Formula  Symmetry  Theory  Remark  ΔE_mix vs. Cm Li2CdSiSe3Te and Cm Li2CdSiS3Te [meV/atom]
triclinic Li4Cd2Si2SeS5Te2  #1  DFT (LDA)  doubtful: it includes the strain energy of another functional's geometry  -1.056
triclinic Li2CdSiSeS2Te  #1  hybrid DFT (HSE06)  doubtful: it includes the strain energy of another functional's geometry  -2.334